Simulation summary

At the DFT (PBEsol) level, RbK2Cu3Sb2 (R-3m) (remark: without LO-TO splitting) shows a highest zone-center phonon of 253 cm-1.
According to DFT-LDA, Y2Ni2Zn (Immm) ([100], [010] shear strain component = +1.5%) has a density of states within about 0.2 eV of the Fermi level of 0.662 states/eV per atom, an energy relative to the unstrained cell of 0.655 meV/atom and a shear stress of 0.827 GPa.
According to AM05, Zr2Ti5C3N4 (R3m) (under biaxial strain of +2.4% in the (0001) plane) has a calculated band gap of 0.0 eV.
According to MACE-MPA-0 (machine-learned potential), LiKSO4 (I-4) (remark: without LO-TO splitting) has a highest zone-center phonon of 1056 cm-1.
At the DFT (PBEsol) level, ScGe2 (Cmcm) shows a density of states within about 0.2 eV of the Fermi level of 0.379 states/eV per atom.
At the WC level, BaTaP2 (R-3m) (remark: doubtful: it includes the strain energy of another functional's geometry) shows a formation energy of -0.8 eV/atom.
At the r²SCAN+SOC level, LuInSn2 (P4/nmm) ([110], [001] shear strain component = +3%) shows a density of states within about 0.2 eV of the Fermi level of 0.408 states/eV per atom, an energy relative to the unstrained cell of 1.145 meV/atom and a shear stress of 0.405 GPa.
At the rVV10 level, C8H7SbTe2 (P21) shows a formation energy of 0.2 eV/atom.
According to hybrid DFT (HSE06), MgCd3Zn2Se6 (Cm) (-1.5% (001) biaxial strain, out-of-plane dimension fixed) has a calculated band gap of 2.0 eV.
At the hybrid DFT (HSE06) level, NiPO4 (I41/a) (at 6 GPa) shows a magnetic moment of 0.5 μB/atom.
According to DFT (r2SCAN), Na3LaAs2 (P-3m1) has a formation energy of -0.9 eV/atom.
According to SG4, UWN4 (P4/mmm) (under biaxial strain of +1.5% in the (001) plane) has a density of states within about 0.2 eV of the Fermi level of 0.452 states/eV per atom, an energy relative to the unstrained cell of 9.562 meV/atom and a mean in-plane stress, positive in tension of 9.273 GPa.
According to PET-MAD-S 1.6 (machine-learned potential), Li2RaPbSe4 (I-42m) has a shear modulus (Hill average) of 13.81 GPa, a Young's modulus (Hill average) of 35.57 GPa, an elastic constant C11 of 50.36 GPa, an elastic constant C12 of 22.09 GPa, an elastic constant C13 of 18.86 GPa and an elastic constant C33 of 35.68 GPa.
According to DFT (PBEsol), CaAl2Te4 (P-42m) has a formation energy of -0.6 eV/atom.
At the DFT (PBEsol) level, CsICl6 (R-3) (under biaxial strain of -1.5% in the (0001) plane) shows an electron effective mass of 1.16 m_e.
According to DFT-LDA, SrBi2S4 (Cmcm) has an electron effective mass of 0.21 m_e.